Calculations on Ta_Ga in GaInO4Zn (space group R3m) (ordered structure, charge state +2, phonon-carrier scattering neglected, defect concentration 1×10²⁰ cm⁻³, directionally averaged) with HSE06 (partly with r2SCAN force constants) + T-matrix and Boltzmann transport (remark: the same calculation in r2SCAN missed its lab check on dopants that give free carriers; the defect's scattering is probably a little low; the real, disordered material conducts heat much less well) yield a lattice thermal conductivity at 300 K (with only the defect's force-constant change) of 23.1 W/(m K). Calculations on B_i in wurtzite GaN (space group P63mc) (direction-averaged, q = +3, n_def = 1e20 cm⁻³, carrier-phonon scattering not included) with HSE06 (partly with r2SCAN force constants) + T-matrix and Boltzmann transport (remark: the same calculation in r2SCAN missed its lab check on dopants that give free carriers; the defect's scattering is probably a little low; from a small supercell, whose images affect the defect strongly) yield a lattice thermal conductivity at 300 K (free paths limited by boundaries to 20 nm) of 13.6 W/(m K), a lattice thermal conductivity at 300 K (free paths limited by boundaries to 100 nm) of 24.4 W/(m K) and a lattice thermal conductivity at 300 K (free paths limited by boundaries to 1000 nm) of 36.8 W/(m K). With HSE06 (partly with r2SCAN force constants) + T-matrix and Boltzmann transport, we obtain for Ru_Al in zinc-blende AlAs (space group F-43m) (+1 charge state, 1 × 10²⁰ defects per cm³, excluding phonon scattering by free carriers) (remark: the same calculation in r2SCAN missed its lab check on dopants that give free carriers; the defect's scattering is probably a little low) a lattice thermal conductivity at 300 K (free paths limited by boundaries to 20 nm) of 7.57 W/(m K), a lattice thermal conductivity at 300 K (free paths limited by boundaries to 100 nm) of 16.7 W/(m K) and a lattice thermal conductivity at 300 K (free paths limited by boundaries to 1000 nm) of 30.6 W/(m K). With HSE06 (partly with r2SCAN force constants) + T-matrix and Boltzmann transport, we obtain for Sb_Ga in cubic AsGa (charge state +1, 1 unpaired electron, free-carrier scattering neglected) (remark: the same calculation in r2SCAN missed its lab check on dopants that give free carriers; the defect's scattering is probably a little low; leaves out scattering by the defect's spin or reorientation; from a small supercell, whose images affect the defect strongly) a lattice thermal conductivity at 300 K (1e17 defects/cm³) of 45.9 W/(m K), a lattice thermal conductivity at 300 K (1e18 defects/cm³) of 44.1 W/(m K), a lattice thermal conductivity at 300 K (1e19 defects/cm³) of 36.2 W/(m K), a lattice thermal conductivity at 300 K (1e20 defects/cm³) of 21.0 W/(m K) and a lattice thermal conductivity at 300 K (1e21 defects/cm³) of 7.65 W/(m K).